Calculated properties

RuIr3 [I4/mmm, #139]
functional: GGA-PBEsol
room-temperature resistivity: 5.3 uOhm cm

RhNi [P4/mmm]
functional: GGA-PBEsol
room-temperature resistivity: 6.9 uOhm cm
experimental value: Ni0.5Rh0.5 (alloy, Fm-3m): resistivity 40.9 μΩ cm

SrCaAuCu [Amm2, #38]
functional: GGA-PBEsol
room-temperature resistivity: 15.5 uOhm cm

Zr2NbPd [P4/mmm, #123]
functional: GGA-PBEsol
room-temperature resistivity: 25.1 uOhm cm

LaAg3Si2 [Cmmm, #65], on the lattice of LaAg3Al2
functional: GGA-PBEsol
room-temperature resistivity: 29.9 uOhm cm

BaAl2PtAu [I4mm, #107]
functional: GGA-PBEsol
room-temperature resistivity: 26.1 uOhm cm

ScNbW4 [F-43m], on the lattice of ScZrW4
functional: r²SCAN
room-temperature resistivity: 12.7 uOhm cm

V6RhNi [Pm-3]
functional: r²SCAN
room-temperature resistivity: 73.8 uOhm cm

Ta3Mo [P2/m, #10]
functional: GGA-PBEsol
room-temperature resistivity: 13.6 uOhm cm

MgLaCuZn [F-43m, #216]
functional: GGA-PBEsol
room-temperature resistivity: 34.9 uOhm cm

HfZr4Ag [P4/mmm, #123]
functional: GGA-PBEsol
room-temperature resistivity: 71.3 uOhm cm

CdYZn4 [P6/mmm, #191], on the lattice of MgYZn4
functional: GGA-PBEsol
room-temperature resistivity: 26.9 uOhm cm

gold [Fm-3m, #225], +2% uniaxial strain along [110]
functional: GGA-PBEsol
room-temperature resistivity: 2.5 uOhm cm
experimental value: unstrained Au (fcc, Fm-3m): resistivity 2.2 μΩ cm (300 K)

Cd3Sn [Pm-3m, #221]
functional: GGA-PBEsol
room-temperature resistivity: 13.0 uOhm cm

Ru5Al [P-62m, #189]
functional: GGA-PBEsol
room-temperature resistivity: 54.9 uOhm cm

gamma titanium monoaluminide
functional: GGA-PBEsol
room-temperature resistivity: 19.1 uOhm cm
experimental value: TiAl (phase not stated): resistivity 48.5 μΩ cm (fused sample)

TiZrMoIr [F-43m, #216], on the lattice of TiTaMoIr
functional: r²SCAN
room-temperature resistivity: 19.7 uOhm cm

BaRhCu2 [R-3m]
functional: r²SCAN
room-temperature resistivity: 15.5 uOhm cm

V3Mo3Sb2 [R32]
functional: GGA-PBEsol
room-temperature resistivity: 28.0 uOhm cm

Hf2CSn [R-3m, #166]
functional: GGA-PBEsol
room-temperature resistivity: 21.6 uOhm cm

Ti4GePN2 [P-6m2, #187], on the lattice of V4GePN2
functional: r²SCAN
room-temperature resistivity: 20.3 uOhm cm

Ti3TaIr2 [Cmmm]
functional: r²SCAN
room-temperature resistivity: 24.2 uOhm cm

Rh2In2Sn [P-3m1]
functional: GGA-PBEsol
room-temperature resistivity: 11.4 uOhm cm

ZrNbVW [F-43m]
functional: r²SCAN
room-temperature resistivity: 35.8 uOhm cm